HSE06@PBE run on ordered Hg0.5Zn0.5S [#156], +3% [11-20] uniaxial strain, lateral dimensions fixed finished: calculated band gap = 1.4 eV
PBE+D3(BJ) run on AuBr [P42/ncm], -2.25% uniaxial strain along [100], other dimensions held (remark: doubtful) finished: harmonic average of the effective mass of holes over crystal directions = 0.700 mₑ